Calculated properties

[PBEsol on HSE06 geometries] HfO2 in Pca21, Ti-on-Hf substitution, charge +2, spin 1, about C1 symmetry, nucleus: Hf with 7 O at 2.02 to 2.28 Å, 2.28 Å from the atom with the most spin (remark: a lower, rearranged state exists; the electron may be partly the host's own): net spin on the atom (in its Voronoi cell) = -0.009 electrons
[r²SCAN on HSE06 geometries] monoclinic ZrO2, Sr-on-Zr substitution adjacent to a Ta-on-Zr substitution, charge 0, spin 1/2, about C1 symmetry, nucleus: Ta with 7 O at 1.86 to 2.26 Å, part of the defect, 3.92 Å from the atom with the most spin (remark: this charge is never the stable one): net spin on the atom (in its Voronoi cell) = 0.000 electrons
[r²SCAN on HSE06 geometries] 4H-SiC, C antisite on the Si site adjacent to a P-on-Si substitution, 4H polytype, charge 0, spin 1/2, on the quasi-cubic site of Si and the quasi-cubic site of Si, about C1 symmetry, nucleus: C with 1 P at 1.71 Å and 2 Si at 1.82 to 1.83 Å, 2.64 Å from the atom with the most spin (remark: this charge is never the stable one): net spin on the atom (in its Voronoi cell) = 0.037 electrons
[hybrid DFT (HSE06)] Si, substitutional Zn adjacent to Co at an interstitial site, charge 0, spin 1/2, about Cs symmetry, nucleus: Si with 4 Si at 2.33 to 2.39 Å and 1 Co at 2.46 Å, 2.46 Å from the atom with the most spin (remark: the ground state is unsure; may be spin-contaminated): net spin on the atom (in its Voronoi cell) = 0.001 electrons, net s spin on the atom (in its PAW sphere) = 0.002 electrons, net p spin on the atom (in its PAW sphere) = 0.011 electrons, net d spin on the atom (in its PAW sphere) = -0.007 electrons